{"formula": "tetragonal CaMgCl4", "sg": "P4/mmm, tetragonal", "xc": "LDA", "remark": "doubtful", "directionally averaged hole effective mass (harmonic mean) [mₑ]": 0.871}
{"formula": "trigonal CsAu3O2", "sg": "P-3m1, trigonal", "case": "-2.25% isotropic strain within the (10-10) plane", "xc": "vdW-DF-cx", "remark": "doubtful: it relaxed to a cell whose proportions differ from the given one's by over 8%", "directionally averaged hole effective mass (harmonic mean) [mₑ]": 0.423, "strain energy Es [meV per atom]": 3.090, "mean in-plane normal stress in the tension-positive convention [GPa]": -1.021}
{"formula": "Nowotny–Juza lithium zinc phosphide", "case": "uniaxially strained by +1.5% along [110]", "xc": "GGA-PBEsol", "directionally averaged hole effective mass (harmonic mean) [mₑ]": 0.220, "strain energy Es [meV per atom]": 1.316, "uniaxial stress (+ tensile, − compressive) [GPa]": 1.934}
{"formula": "orthorhombic MgZn3O4", "sg": "Amm2, orthorhombic", "xc": "LDA (VWN)", "directionally averaged hole effective mass (harmonic mean) [mₑ]": 0.601}
{"formula": "YScInN3", "sg": "Imm2", "case": "+5.4% shear strain between [001] and [100]", "xc": "LDA", "directionally averaged hole effective mass (harmonic mean) [mₑ]": 0.619}
{"formula": "orthorhombic SrMgHfTiO6", "sg": "Pmm2, orthorhombic", "xc": "GGA-PBEsol", "remark": "doubtful", "directionally averaged hole effective mass (harmonic mean) [mₑ]": 1.681}
{"formula": "rhombohedral Sc2AlGaO6", "sg": "R-3, rhombohedral", "case": "under an applied pressure of 15 GPa", "xc": "GGA-PBEsol", "directionally averaged hole effective mass (harmonic mean) [mₑ]": 1.084}
{"formula": "tetragonal ZrGeO4 (zirconium germanate)", "sg": "P-4m2, tetragonal", "xc": "GGA-PBE", "remark": "doubtful", "directionally averaged hole effective mass (harmonic mean) [mₑ]": 1.598}
{"formula": "orthorhombic Pb2ZrSnO6", "sg": "Pmm2, orthorhombic", "case": "uniaxially strained by -1.5% along [100]", "xc": "r²SCAN", "directionally averaged hole effective mass (harmonic mean) [mₑ]": 0.898, "strain energy Es [meV per atom]": 2.385, "uniaxial stress (+ tensile, − compressive) [GPa]": -3.321}
{"formula": "tetragonal HfZr3O8", "sg": "I-42m, tetragonal", "case": "under an applied pressure of 3 GPa", "xc": "GGA-PBE", "remark": "doubtful", "directionally averaged hole effective mass (harmonic mean) [mₑ]": 1.572}
{"formula": "rhombohedral MgSnO3 (magnesium metastannate)", "sg": "R32, rhombohedral", "xc": "r²SCAN+rVV10", "remark": "doubtful", "directionally averaged hole effective mass (harmonic mean) [mₑ]": 2.204}
{"formula": "tetragonal Nb2O5 (niobium pentoxide)", "sg": "I4/mmm, tetragonal", "xc": "GGA-PBEsol", "remark": "doubtful", "directionally averaged hole effective mass (harmonic mean) [mₑ]": 1.416}
{"formula": "orthorhombic CaPbSn2O6", "sg": "Pmm2, orthorhombic", "case": "under an applied pressure of 2.5 GPa", "xc": "LDA", "remark": "doubtful", "directionally averaged hole effective mass (harmonic mean) [mₑ]": 1.780}
{"formula": "rhombohedral Cd2I3Cl", "sg": "R-3m, rhombohedral", "case": "+1.6% isotropic strain within the (0001) plane", "xc": "LDA", "directionally averaged hole effective mass (harmonic mean) [mₑ]": 0.647}
{"formula": "rhombohedral In2PBr", "sg": "R3m, rhombohedral", "xc": "PBE+D3(BJ)", "directionally averaged hole effective mass (harmonic mean) [mₑ]": 0.694}
{"formula": "InGa2B3N6", "sg": "P3m1", "case": "at 4.5 GPa", "xc": "r²SCAN", "directionally averaged hole effective mass (harmonic mean) [mₑ]": 1.033}
{"formula": "orthorhombic LiInHf2O6", "sg": "Pmm2, orthorhombic", "xc": "PW91", "remark": "doubtful", "directionally averaged hole effective mass (harmonic mean) [mₑ]": 2.027}
{"formula": "SrBaZr2O6", "sg": "Pmm2", "xc": "GGA-PBE", "remark": "doubtful", "directionally averaged hole effective mass (harmonic mean) [mₑ]": 1.344}
{"formula": "YAl2GaO6", "sg": "R3", "xc": "r²SCAN", "remark": "doubtful", "directionally averaged hole effective mass (harmonic mean) [mₑ]": 2.634}
{"formula": "monoclinic CsLuC2O6", "sg": "C2/c, monoclinic", "xc": "GGA-PBEsol", "remark": "doubtful", "directionally averaged hole effective mass (harmonic mean) [mₑ]": 2.597}
{"formula": "tetragonal SrLaGaO4 (strontium lanthanum gallate)", "sg": "I4mm, tetragonal", "case": "+0.5% isotropic strain within the (110) plane", "xc": "WC", "directionally averaged hole effective mass (harmonic mean) [mₑ]": 2.250}
{"formula": "Ge2Y2Te5", "sg": "P-3m1", "xc": "r²SCAN+rVV10", "directionally averaged hole effective mass (harmonic mean) [mₑ]": 1.556}
{"formula": "trigonal SnPtS4", "sg": "P-3m1, trigonal", "xc": "GGA-PBEsol", "directionally averaged hole effective mass (harmonic mean) [mₑ]": 1.070}
{"formula": "NaScF4", "sg": "P-6", "case": "-1% biaxial strain in the (11-20) plane", "xc": "LDA", "remark": "doubtful", "directionally averaged hole effective mass (harmonic mean) [mₑ]": 5.650}
{"formula": "trigonal Mo4SeTe7", "sg": "P3m1, trigonal", "case": "+1.5% isotropic strain within the (0001) plane", "xc": "r²SCAN", "remark": "doubtful: the gap is so narrow that the bands may be inverted", "directionally averaged hole effective mass (harmonic mean) [mₑ]": 1.152}
{"formula": "Cs3KAg2As2", "sg": "Pm", "xc": "RPBE", "remark": "doubtful", "directionally averaged hole effective mass (harmonic mean) [mₑ]": 1.838}
{"formula": "rhombohedral Pb2SnTiO6", "sg": "R3m, rhombohedral", "case": "uniaxially strained by -1.6% along [0001]", "xc": "GGA-PBE", "directionally averaged hole effective mass (harmonic mean) [mₑ]": 0.802, "strain energy Es [meV per atom]": 2.037, "uniaxial stress (+ tensile, − compressive) [GPa]": -2.830}
{"formula": "triclinic Na4TeO5", "sg": "P-1, triclinic", "xc": "GGA-PBEsol", "remark": "doubtful", "directionally averaged hole effective mass (harmonic mean) [mₑ]": 7.468}
{"formula": "BaBi2Te4", "case": "2D form", "xc": "PBEsol+SOC", "directionally averaged hole effective mass (harmonic mean) [mₑ]": 0.535}
{"formula": "trigonal AlBN2", "sg": "P3m1, trigonal", "case": "-2% isotropic strain within the (0001) plane", "xc": "GLLB-SC", "directionally averaged hole effective mass (harmonic mean) [mₑ]": 0.777}
{"formula": "orthorhombic Pb2ZrTiO6 (PZT 50/50)", "sg": "Amm2, orthorhombic", "xc": "GGA-PBEsol", "directionally averaged hole effective mass (harmonic mean) [mₑ]": 0.519}
{"formula": "BaSrHf2O6", "sg": "P4/mmm", "case": "at 3 GPa", "xc": "r²SCAN", "remark": "doubtful", "directionally averaged hole effective mass (harmonic mean) [mₑ]": 1.244}